{"compound": "H-terminated Si(100)-(2×1) (one H per dimer atom)", "system": "band of the C-C stretch of CH3 bonded to C (mixed with the symmetric N-C stretch of CH2 bonded to C and N; the 2nd highest in wavenumber of 3 such; one mode per cell) at the reacting site after the step Si-H* + Hf(NEt2)4 → Si-Hf(NEt2)3* + HNEt2, simulation cell of 1.2 nm²", "method": "r2SCAN+rVV10", "remark": "the product may have lower forms", "mean length of the stretching bonds [Å]": 1.524, "Cartesian force constant between the bond's two atoms (along the bond) [eV/Å²]": 17.5, "share of the named motion in the band [%]": 46}
{"compound": "surface obtained by adding 1.3 Br atoms per nm² to bare Ru(0001)", "system": "recoil ejection of Br from the surface, outermost Br atom with 3 Br-Ru bonds to the surface, recoil along the outward surface normal, 0.76 nm² cell, 0 K", "method": "r2SCAN+rVV10 on r2SCAN geometries", "remark": "the same calculation in r2SCAN missed its lab check on differences between elements' cohesive energies", "frozen-atom removal energy (to take neutral Br far away with every atom frozen) [eV]": 3.94}
{"compound": "tetragonal HfO2 in P42/nmc with Ca at 3.12% of the cation sites, compensating O vacancies at 1.56% and non-compensating O vacancies at 3.12% of the O sites", "system": "zero stress, one Hf31CaO61 special quasirandom structure (SQS)", "method": "r2SCAN+rVV10", "remark": "this method missed its lab check; the tetragonal cell is distorted, and is tetragonal only on average", "mean static permittivity (at fixed strain)": 36.2, "lowest principal static permittivity (at fixed strain)": 19.7, "middle principal static permittivity (at fixed strain)": 36.3, "highest principal static permittivity (at fixed strain)": 52.7}
{"compound": "molybdenum mononitride (MoN)", "space_group": "Pnma, No. 62", "system": "indium diffusion by exchange with a vacancy, on the Mo site, paired with a V_Mo, axes b < c < a", "method": "r²SCAN", "remark": "a structure wasn't relaxed in its final electronic state", "Bader charge of In (at the transition state) [e]": 1.55, "magnetic moment of In (at the transition state) [μB]": 0.03, "relaxation volume (at the transition state) [Å³]": 4.4, "shortest In-N distance (at the transition state) [Å]": 2.20, "shortest In-Mo distance (at the transition state) [Å]": 2.78}
{"compound": "hydroxylated β-Ga2O3(010) surface with 5.8 terminal and 5.8 bridging OH groups per nm²", "system": "O atom (in HOZn; bonded to H and Zn, and to Ga of the surface; accepting an H bond from O) of the adsorbed product of the step O-ZnEt* + H2O → O-Zn(OH)* + C2H6 (earlier: ZnEt2 binds at O-H and loses Et as C2H6), 0.73 nm⁻² coverage", "method": "PBEsol ΔSCF on r2SCAN+rVV10 geometries", "remark": "its lab check passed, but had no case like this; the product may have lower forms", "core-level O 1s binding energy (from the vacuum level of the adsorbate-free surface, calibrated to one measured line) [eV]": 537.31, "core-level O 1s binding-energy shift (relative to the substrate's own line) [eV]": 1.54}
{"compound": "clean Ni(111)", "system": "ordered monolayer of the alkyne C10H18 (R-C≡CH → RCC* + ½ H2, R = octyl), 4.81 molecules per square nanometre, with 1 in the computational cell", "method": "BEEF-vdW on rev-vdW-DF2 geometries", "remark": "this kind of calculation missed its lab check; such changes were mostly too negative", "change in work function on coating [eV]": -1.31}
{"compound": "glassy In2O3", "system": "In atom (bonded to 6 O; 2.58 Å from the defect) at interstitial H (charge -1; as a hydroxyl; nearest metals In at 2.5 Å, In at 2.6 Å, In at 2.7 Å, In at 2.8 Å and In at 2.9 Å)", "method": "LAK on r2SCAN geometries", "remark": "such values missed their lab check, which had only other elements; a learned potential made the glass; it may ionize in a larger cell; metals trap two of the electrons, and in HSE06 such forms are almost never as stable as charge +1; includes a lasting rearrangement of the glass", "quadrupole coupling C_Q of ¹¹⁵In [MHz]": 285}
{"compound": "α-Al2O3", "space_group": "R-3c", "system": "La on Al's site next to interstitial O, charge +2, spin 1, about C1 symmetry, nucleus: O with 3 Al at 1.85 to 1.94 Å, 1 O at 2.10 Å and 1 La at 2.25 Å, 2.1 Å from the atom with the most spin", "method": "PBEsol on HSE06 geometries", "isotropic ¹⁷O hyperfine coupling a [MHz]": -25.8, "axial ¹⁷O hyperfine coupling b (A∥ = a + 2b) [MHz]": -25.2, "quadrupole coupling eQVzz/h of ¹⁷O [MHz]": -4.10, "net spin on the atom (in its Voronoi cell) [electrons]": 0.312}
{"compound": "hafnium oxide (HfO2)", "space_group": "Pca21, No. 29", "system": "indium atom occupying a hafnium lattice site, N↑ − N↓ equivalent to 0 μB at q = -1 and 1 μB at q = -2", "method": "HSE06 + one-dimensional multiphonon theory", "remark": "one charge is never the lowest (negative U); from an extrapolated curve; such values missed their lab check badly, and real capture can be far faster", "direct multiphonon capture cross-section at 300 K (electron capture at charge -1) [cm²]": 6.7e-20, "direct multiphonon capture cross-section at 150 K (electron capture at charge -1) [cm²]": 2.3e-22, "direct multiphonon capture cross-section at 450 K (electron capture at charge -1) [cm²]": 8.9e-19, "direct multiphonon capture coefficient at 300 K (electron capture at charge -1) [cm³/s]": 5.7e-13, "activation energy of the capture cross-section near 300 K (electron capture at charge -1) [eV]": 0.19}
{"compound": "amorphous In-Ga-Zn-O (In:Ga:Zn = 3:1:1)", "system": "O atom (bonded to 3 In and 1 Zn; 3.01 Å from the defect) at an O vacancy with one H 2.7 Å away (charge -1; as H on metal; the missing O was bonded to 4 In; the metals nearest to the vacant site are In at 1.9 Å, In at 2.3 Å, In at 2.6 Å, In at 2.7 Å and In at 2.8 Å)", "method": "LAK on r2SCAN geometries", "remark": "such values missed their lab check; a learned potential made the glass; it may ionize in a larger cell; metals trap two of the electrons, and in HSE06 such forms are almost never as stable as charge +1; the sign means little, as η is near 1", "quadrupole coupling C_Q of ¹⁷O [MHz]": 2.46}
{"compound": "amorphous In-Ga mixed oxide with a molar In-to-Ga ratio of 1:1", "system": "O atom (bonded to 3 In and 1 Ga; to 3 In without the defect; 2.85 Å from the defect) at interstitial H (charge +1; as a hydroxyl; nearest metals Ga at 2.5 Å, In at 2.6 Å, Ga at 2.6 Å, Ga at 2.7 Å and In at 2.8 Å)", "method": "HSE06 on r2SCAN geometries", "remark": "such values missed their lab check; a learned potential made the glass; includes a lasting rearrangement of the glass", "quadrupole coupling C_Q of ¹⁷O [MHz]": 2.11}
{"compound": "reaction Hf(CH3)2Cp2* → Hf(cyclo[CCHCHCHCH])(CH3)2(Cp)* + H* on Hf/N-terminated HfN(100)", "method": "RPBE//rev-vdW-DF2", "remark": "an adsorbed state has a lower form, perhaps behind a barrier; the saddle has no imaginary mode on a rigid slab; the reactant is unbound in this method, so this means little", "activation barrier from the adsorbed reactant [eV]": 0.96}